Computed values

Within DFT-LDA, a neutral Sr-on-Pb antisite in SrYPb6 (Fm-3m) (32-atom cell, from the pure elements) (remark: doubtful: it includes the strain energy of another functional's geometry) is found to have a defect formation energy of -0.58 eV. Within r2SCAN meta-GGA, a neutral vacancy on the Cd sublattice (site 1 of 2) in Cd2HgZn3S6 (P3m1, No. 156) (36-atom supercell, referenced to the pure elements) is found to have a defect formation energy of 4.08 eV. Within optB88-vdW, LaNiP (P63/mmc) is found to have a near-Fermi-level density of states (DOS, window half-width ≈ 0.4 eV) of 0.592 states/eV per atom. A (110) slab of SrMnZrN3 (thickness ≈ 9 Å, indices referred to the ordered cell) was studied in DFT (PBEsol), where its valence band maximum below the vacuum level equals 3.04 eV. a (11-20)-oriented SmCuSi surface (P6_3/mmc, No. 194) (4.1-Å-thick slab) was studied in PET-OMat-S (machine-learned potential), where its γ_surf equals 1.37 J m⁻². Within optB88-vdW, a (110)-oriented MgZrAg surface (P4/nmm, No. 129) (11.6-Å-thick slab) is found to have a work function Φ of 3.55 eV. Within TASK, VP2S6 (R3) is found to have a net magnetization of 0.11 μB/atom. Within r2SCAN meta-GGA, vanadium replacing Zr in Y4ZrSi3 (P-31m, No. 162) (1-in-4 replacement) is found to have a substitutional energy of 1.31 eV. Li6NCl3 (P-3m1, No. 164) was studied in TASK, where its harmonic mean of the directional hole effective masses equals 1.429 m₀. The (10-10) surface of Co3Zn (R-3m) (5.1 Å film) was studied in HSE06 hybrid DFT, where its net magnetization equals 1.43 μB/atom. Within DFT-LDA, a neutral vanadium antisite on the Ir site in V6IrGa (Pm-3, No. 200) (32-atom supercell, referenced to the pure elements) (remark: doubtful: it includes the strain energy of another functional's geometry) is found to have a defect formation energy of 1.91 eV. Within HSE06 hybrid DFT, Cu replacing Zn in CdZnO2 (I-42d, No. 122) (1-in-8 replacement) is found to have a theoretical largest eigenvalue gap in the neighborhood of the Fermi level of 1.257 eV, a theoretical HOMO-LUMO gap of 1.257 eV, a total spin magnetic moment of the cell of 1 μB and a largest on-site spin moment of 0.786 μB. A neutral C interstitial in PdTe2 (Pnma) (24-atom cell, Te-rich) was studied in DFT (PBEsol), where its defect formation energy equals 3.93 eV. Within DFT (PBEsol), GeSiC3 (R-3m, No. 166) is found to have a near-Fermi-level density of states (DOS, window half-width ≈ 0.4 eV) of 0.051 states/eV per atom. Ir replacing Mg in chalcopyrite MgSiP2 (1-in-10 replacement) was studied in DFT (PBEsol), where its substitutional energy equals 1.91 eV. Ag2MoBr6 (R-3) was studied in rVV10, where its compression modulus equals 24 GPa. A nanosheet of HgPF6Br was studied in r2SCAN meta-GGA (remark: doubtful), where its valence band maximum below the vacuum level equals 10.21 eV. Within DFT (PBEsol), TaRhCoZn (I-4m2, No. 119) is found to have a lowest optical-branch frequency at the BZ center (negative for an imaginary mode) of 141.0 cm⁻¹. TmPtSb (F-43m) was studied in DFT (PBEsol), where its cell parameter a equals 6.522 Å, its crystallographic density D_x equals 11.63 g/cc, its average nearest-neighbour interatomic distance equals 2.824 Å and its closest atom–atom distance equals 2.824 Å. Pd2Ag2Al (I4/mmm, No. 139) was studied in PET-OMAD-S (machine-learned potential), where its enthalpy of formation equals -0.49 eV per atom. Rh2NiSn (Fm-3m) was studied in DFT (PBEsol), where its net magnetization equals 0.25 μB/atom. In experiments on it, the saturation moment per atom is 0.15 μB (L2_1 Heusler, 4.2 K, in 66 kOe field). A neutral Br vacancy (site 2 of 2) in Cs4HClBr2 (P2/m) (32-atom cell) was studied in HSE06 hybrid DFT, where its avg. 1NN radial relaxation around the defect (+ outward, − inward) equals 0.036 Å and its maximum host-atom displacement Δr_max equals 0.038 Å. a (10-10)-oriented Rb3HCl2 surface (P-3m1, No. 164) (11.7-Å-thick slab) was studied in mBEEF (remark: doubtful: it includes the strain energy of another functional's geometry), where its γ_surf equals 0.34 J m⁻². Within r2SCAN+D3(BJ), a sheet of InSb5Te9 (Cm) (1 layer) is found to have an enthalpy of formation of -0.11 eV per atom.